{"compound": "Li2CdTi6C3", "space_group": "Cm", "method": "PET-OMat-S (machine-learned potential)", "compression modulus [GPa]": 80}